At the a hydrogen-like model (on r2SCAN+rVV10's band mass) level, Cl on S's site in Ho2SeS2 (space group C2/c) (remark: a hydrogen-like estimate; 4f levels left out) shows an ionisation energy of the Cl donor (E_CBM − ED) from HSE06 of 0.05 eV and a HSE06 ionization energy of the deepest defect level, measured from the nearer band edge of 0.05 eV.

According to the study of a defect in HSE06 (with r2SCAN's lattice and size correction), Cl on S's site in MgCd2BeS4 (space group I-4) has an ionisation energy of the Cl donor (E_CBM − ED) from HSE06 of 0.19 eV, a HSE06 defect acceptor level above the VBM of 3.13 eV and a HSE06 ionization energy of the deepest defect level, measured from the nearer band edge of 0.19 eV.